Calculations on Hf2PtSe3STe2 in Cm (+2% biaxial strain in the (001) plane) with rVV10 yield a theoretical VBM–CBM gap of 0.20 eV.
Calculations on ZnInNO in Pmc21 with B3PW91 yield a theoretical VBM–CBM gap of 1.63 eV.
Calculations on tetragonal ZrSi3C4 in P-4m2, tetragonal with GW (G0W0 from PBE) yield a theoretical VBM–CBM gap of 0.99 eV.
Calculations on tetragonal LuSeF in P4/nmm, tetragonal with HSE06 hybrid DFT yield a theoretical VBM–CBM gap of 1.96 eV.
With HSE06 hybrid DFT, we obtain for NaBiO2 in C2/c a theoretical VBM–CBM gap of 1.81 eV.
With HSE06 hybrid DFT, we obtain for tetragonal Ti3Nb2Au in P4/mmm, tetragonal a theoretical VBM–CBM gap of 0.00 eV.
With HSE12, we obtain for orthorhombic AgCd2InSe2S2 in Fmm2, orthorhombic (same cell size and shape as NaCd2InSe2S2) a theoretical VBM–CBM gap of 1.66 eV.
Calculations on rhombohedral BaCa2SeO6 in R-3, rhombohedral ((0001)-plane biaxial strain: +2%) with HSE06 hybrid DFT yield a theoretical VBM–CBM gap of 4.42 eV.
With HSE06 hybrid DFT, we obtain for tetragonal PtAu2In in I-4m2, tetragonal a theoretical VBM–CBM gap of 0.00 eV.
With HSE06 hybrid DFT, we obtain for β-BeO (+2% equibiaxial strain in (110), other strain components zero) a theoretical VBM–CBM gap of 8.61 eV. Experimentally, unstrained BeO (P63mc) has a band gap of 10.6 eV.
With HSE12+SOC, we obtain for CdZn5S4Se2 in P3m1 a theoretical VBM–CBM gap of 2.71 eV.
Calculations on tetragonal ZrTaAg in P4/nmm, tetragonal with rVV10 yield a theoretical VBM–CBM gap of 0.00 eV.
With vdW-DF2, we obtain for rhombohedral Sn2GeSe6 in R-3, rhombohedral a theoretical VBM–CBM gap of 0.00 eV.
With MN12-SX, we obtain for Ru2Ge3 in P-4c2 a theoretical VBM–CBM gap of 1.19 eV. In experiments on it, the band gap is 0.34 eV (tetragonal high-temperature phase, high-temperature phase, gap derived from resistivity, resistivity vs temperature).
With DFT (PBEsol), we obtain for orthorhombic Ti2WAu in Ama2, orthorhombic a theoretical VBM–CBM gap of 0.00 eV.
With GW (G0W0 from HSE06), we obtain for InAl7N5P3 in Pm a theoretical VBM–CBM gap of 1.64 eV.
With DFT-LDA, we obtain for hexagonal Zr4C2SbS in P-6m2, hexagonal a theoretical VBM–CBM gap of 0.00 eV.
Calculations on CsLiSnCl6 in P312 with HSE06 hybrid DFT yield a theoretical VBM–CBM gap of 4.49 eV.
Calculations on triclinic As4Se7 in P-1, triclinic with HSE06+D3(BJ) yield a theoretical VBM–CBM gap of 0.00 eV.
With M05-2X, we obtain for rhombohedral Ba2ScBiO6 in R-3, rhombohedral ((0001)-plane biaxial strain: -1%) a theoretical VBM–CBM gap of 7.08 eV.
Calculations on tetragonal Ga4GeBi2Se in I-42m, tetragonal with rVV10 yield a theoretical VBM–CBM gap of 0.00 eV.
Calculations on NaTlSe2 in P-6m2 with r2SCAN-L yield a theoretical VBM–CBM gap of 0.00 eV.
With DFT (PBEsol), we obtain for cubic NbPt3 in Pm-3m, cubic (same cell size and shape as NbRh3) a theoretical VBM–CBM gap of 0.00 eV.
Calculations on monoclinic Zn2CdHgS3Se in Pm, monoclinic (+2.4% equibiaxial strain in (001), other strain components zero) with HSE06 hybrid DFT yield a theoretical VBM–CBM gap of 1.42 eV.